compound, space group, system, theory, remark, result
"bare CoSi2(111), ending in a Si-Co-Si trilayer", -, "ordered monolayer of the amine C18H39N (R-NH2 → RNH2*, R = octadecyl), surface density 3.28 molecules per nm², 2 in each cell", BEEF-vdW on rev-vdW-DF2 geometries, not checked against measurements, reaction energy per molecule relative to the uncoated surface and gas-phase molecules (negative = favorable) -1.72 eV; work function Φ of the uncoated substrate 5.37 eV
"near-interface trivalent silicon (two Si back bonds, one O back bond), HfO2 on Si(001)", -, "0.6 Å into the Si from interface 2, the lower (001) face of Si against HfO2, total charge 0, reaction: among the atoms of Si-F + H2O, a step that breaks Si-F, Hf-O, O-Hf, Hf-O and O-H and forms Si-O, O-Hf, O-H, Hf-F and Hf-O", HSE, "one path at one site in one model; a more direct path may be much lower; an end point may not be fully relaxed; more than one step, with one saddle converged; not checked against measurements", "Ea,fwd 1.83 eV"
a free-standing (10-10) film of 6 cation layers cut from wurtzite (P63mc) GaN, -, "2×1 cell, bare, doped with 1 Sc for Ga per 33 Å² cell, dopants in the outermost cation layer", r2SCAN+rVV10, not checked against measurements; the k-mesh can miss a band edge, depth of the valence band maximum below the vacuum level of the face near the dopants 4.21 eV; ionization energy I of the face farther from the dopants 5.93 eV; electron affinity Eea of the film face nearer the dopant atoms 2.30 eV; surface electron affinity on the side of the slab furthest from the dopant atoms 4.02 eV; computed Eg (counting any surface states) 1.91 eV
"fluorinated monoclinic ZrO2(-111), with 18.0 F per nm²", -, "reaction Zr* + pyridine(g) → Zr(py)* (py = pyridine) at a top Zr atom (originally bonded to 6 F; already out on the surface, 6.4 Å from its lattice site), in a rebuilt form of the surface, 1.33 nm² cell", r2SCAN+rVV10, "not checked against measurements; includes a rearrangement of the surface; the surface has many rebuilt forms, and lower ones may exist; the surface is metastable, as it has a lower form", ligand uptake energy (negative = exothermic) -1.74 eV
the reaction AlCpCl* → AlCl* + (Cp)* on Al-terminated NiAl(100), -, -, harmonic transition-state theory on rev-vdW-DF2, "this method missed its lab check on barriers; an adsorbate's ring lies on the surface, and has nearly left its metal", base-10 logarithm of the forward reaction rate constant in s⁻¹ at 200 °C 2.8; base-10 logarithm of the forward reaction rate constant in s⁻¹ at 300 °C 4.8; base-10 logarithm of the forward reaction rate constant in s⁻¹ at 400 °C 6.2
(CH3)3CNH2 on Ru(0001) with 1.9 chd nm⁻² preadsorbed, -, "1.59 nm² cell, chd: 1,3-cyclohexadiene", RPBE//rev-vdW-DF2, the same calculation in rev-vdW-DF2 missed its lab check on clean surfaces, Ead (negative = bound) 0.20 eV
the reaction cyclo[C(CH2CH3)CH2CH2CH2CH2]* → cyclo[C(CH2CH3)CH2CH2CH2CH]* + H* on Rh(100), -, -, harmonic transition-state theory on r2SCAN+rVV10//rev-vdW-DF2, the same calculation in rev-vdW-DF2 missed its lab check on barriers, "base-10 logarithm of the forward reaction rate constant in s⁻¹ at 200 °C 13.0; base-10 logarithm of the forward reaction rate constant in s⁻¹ at 300 °C 13.1; base-10 logarithm of the forward reaction rate constant in s⁻¹ at 400 °C 13.1; lg(k_rev/s⁻¹) at 300 °C, site-normalised, unit coverages 5.8"
the aqueous cleavage of the Nb-O bond of NbO(OH)2-ONbO(OH)2 (a cluster model of Nb2O5) by acid hydrolysis with H3O⁺, -, "3 further explicit waters, etchant at 1 mol/L, hydrolysis", r2SCAN-D4/SMD//B3LYP-D4, "this method missed its lab check; includes the metal's uptake of water; the metal may hold too few waters; forms with a further bridge, which can be much lower, were left out", "Gibbs free energy of the reactant complex relative to the separated reactants at 25 °C -20.7 kJ mol⁻¹; transition-state Gibbs energy with respect to the separated reactants (Nb–O scission, 25 °C) 7.9 kJ mol⁻¹; G_rel of the product complex (25 °C, reference: infinitely separated reactants) 0.0 kJ mol⁻¹"
gas-phase reaction Cu[MeC(NMe)2] + Cl → Cu(CH3NC(CH3)NCH2) + HCl, -, "Me-amd: N,N'-dimethylacetamidinate", r2SCAN-D4//ωB97X-D3(BJ), the same calculation in ωB97M-V missed its lab check on activation energies; the saddle lies below the separated products, H(TS) − H(separated reactants) at 298 K on the doublet (S = 1/2) surface -179.2 kJ mol⁻¹
monoclinic HfO2, P21/c, "Nb on Hf's site next to Si on Hf's site, charge -2, spin 1/2, about C1 symmetry, nucleus: Hf with 7 O at 2.04 to 2.23 Å, 5.21 Å from the atom with the most spin", r2SCAN on HSE06 geometries, hardly checked against measurements for such a metal; may be spin-contaminated; the isotropic part lacks core polarization, isotropic hyperfine coupling constant of ¹⁷⁷Hf -14.0 MHz; dipolar ¹⁷⁷Hf hyperfine coupling constant T (A∥ = a_iso + 2T) -0.82 MHz
ferroelectric o-phase (Pca21) Hf0.5Zr0.5O2 (001) layer between two grounded Ta-terminated TaN (111) contacts, -, "8 cation planes thick, ordered alloy, rock-salt TaN strained to fit the film, abrupt single-domain model, polarization counted from cubic fluorite, with 1/2 O removed and 1/2 F added for each outermost cation at its top interface, polarized away from the top interface", RPBE on r2SCAN+rVV10 geometries, not checked against measurements, out-of-plane electric field in the film (negative when opposite to the polarization) 3.0 MV/cm
amorphous InZnO_x (In/Zn = 2/1), -, "O atom (bonded to 2 In and 2 Zn at 2.01 to 2.13 Å), defect-free quenched configuration #6", r2SCAN with semicore states, such values missed their lab check; a learned potential made the glass, ¹⁷O C_Q -2.26 MHz